First-principles data

We ran LDA on Co2NiSi6 in I4/mmm (-1% uniaxial strain along [100]) and found that its D(E) averaged from about 0.2 eV below to about 0.2 eV above E$_F$ is 0.238 states/eV per atom, its strain energy per atom is 0.895 meV/atom and its uniaxial stress (tension positive) is -2.312 GPa. When ZrSi$_4$CGe$_4$ in R3m (pressure: 3 GPa) is calculated with rSCAN, the D(E) averaged from about 0.2 eV below to about 0.2 eV above E$_F$ is 0.499 states/eV per atom.